DFT results

With r²SCAN, we obtain for Ta-doped Σ9 (114)[1-10] symmetric tilt grain boundary of fcc Ir (most open Ir substitutional site, solute coverage 1/1.25 nm⁻²) (remark: this method missed its lab check) a segregation energy from a substitutional site in bulk Ir (negative if bound) of -0.55 eV. With r²SCAN, we obtain for P at the coincidence interface of Ir(111) with N-terminated WC-type TaN(0001) (substituting on the most compressed Ir site, one solute atom per 1.02 nm², matched at 16:13 surface cells, rotated by 13.9°, TaN strained by 2.7% and 2.7%) (remark: not checked against measurements; an idealized interface, with no sites tried inside the TaN) a segregation energy from a substitutional site in bulk Ir (negative if bound) of -1.55 eV.